Computed values

crystal  case  functional  remark  result
Ge(001)-(2×1)-Cl surface  neutral S atom on Ge's site, lateral cell area of 1.28 nm²  HSE06-D3(BJ)//r²SCAN+rVV10  r2SCAN+rVV10 missed its lab check  E_seg(9→2), negative = favourable -0.73 eV; fourth-layer segregation energy under a dimer row, referenced to the ninth layer, negative if favourable -0.09 eV; segregation energy from the ninth to the sixth atomic layer, negative if favourable -0.02 eV; E_seg from the 9th to the 1st (top) atomic layer with that site's Cl going to the gas as ½ Cl2, negative if favorable 0.05 eV
monoclinic HfO2  Ba–Ta complex (Ba_{Hf}–Ta_{Hf}), overall spin moment 0 μB when the defect charge is -1, 1 μB when it is -2  DD-r²SCAN  the host also self-traps holes; such values missed their lab check  spectral width of the emission at T = 0 K (h⁺ capture, initial q = -2) 0.49 eV
amorphous In-Zn oxide (In:Zn = 2:1)  In atom (bonded to 5 O at 2.04 to 2.21 Å), defect-free, quenched sample 3  r²SCAN with semicore states  such values missed their lab check, which had only other elements; a learned potential made the glass  ¹¹⁵In quadrupole coupling C_Q (eQV_zz/h) 392 MHz
amorphous gallium zinc oxide with an atomic Ga:Zn ratio of 1:5  O atom (bonded to 4 Zn at 1.93 to 2.08 Å), undefected host, quenched structure no. 3  r²SCAN with semicore states  such values missed their lab check; a learned potential made the glass  ¹⁷O NMR quadrupolar coupling parameter C_Q 2.19 MHz
initially clean anatase TiO2(001) after adsorption of 5.5 HBr/nm²  A = 1.28 nm² per surface cell  r²SCAN+rVV10  a rebuilt layer, which a real surface needn't reach; the starting surface has a lower form  mean atoms-in-molecules (AIM) charge by Bader partitioning for added Br with Ti coordination number 1 -0.56 e; mean bonded Br-Ti interatomic distance, added Br attached to 1 Ti 2.504 Å
Si(111), with one H on each top Si atom  etch step Br2(g) → Br (on a further H) + Br (on a further Si), with the surface's Si-Si and Si-H parted, which frees HBr, with the surface's Si-H formed (the first reaction of Br2 near the Si-Si back bond of (*Si)2SiBr2; once the site has reacted with 1 HBr), 1.15 nm² cell  HSE06-D3(BJ)//r²SCAN+rVV10  not checked against measurements  energy of adsorption before the reaction step (negative if bound) -0.46 eV; reaction energy referenced to the separated reactants -0.18 eV
diamond(111) with each outermost C atom bearing one H  ordered monolayer of the alkyne C10H18 (C-H* + R-C≡CH → C-CH=CHR*, R = octyl), 3.65 molecules per square nanometre, with 1 in the computational cell  rev-vdW-DF2  this kind of calculation missed its lab check  molecular layer thickness, taken as the vertical distance from the uncoated surface's top atom to the layer's top atom, H not counted 9.5 Å
a-InGaZnO4 at a low density of 5.53 g/cm³  O atom (neighbours Ga at 1.77 Å (which has 3 O), In at 2.18 Å (5 O), In at 2.21 Å (5 O); 2.66 Å from the defect) at an O vacancy (charge +2; the missing O was bonded to 1 In, 1 Ga and 2 Zn; nearest metals Ga at 2.4 Å, In at 2.5 Å, Zn at 2.5 Å, Zn at 2.8 Å and Ga at 3.2 Å)  LAK with a full core hole on r²SCAN geometries  such values missed their lab check; a learned potential made the glass  defect-induced shift of the same atom's O K-edge onset -0.83 eV; centre-of-gravity shift of the O K-edge absorption spectrum with respect to the same atom in the defect-free cell -0.20 eV